Calculated properties

orthorhombic Ga3Al3As4Sb2 (space group Pmm2, orthorhombic), Ga_i (q = 0), 24-atom cell, from the pure elements / r2SCAN / E_form: 2.57 eV
ScTi2Ga4 (space group I4/mmm), neutral Ga-on-Sc antisite, 28-atom cell, from the pure elements / r2SCAN / E_form: 2.85 eV